* a-InGaZnO4 at a low density of 4.75 g/cm³, O atom (bonded to 1 In and 2 Ga; 2.89 Å from the defect) at an O vacancy holding two H (charge +2; as one H on metal and a hydroxyl; the missing O was bonded to 1 In, 1 Ga and 1 Zn; nearest metals Ga at 1.8 Å, In at 2.1 Å, Zn at 2.6 Å, Ga at 3.1 Å and Zn at 3.8 Å): LAK on r2SCAN geometries (remark: such values missed their lab check; a learned potential made the glass) quadrupole coupling C_Q of ¹⁷O 5.07 MHz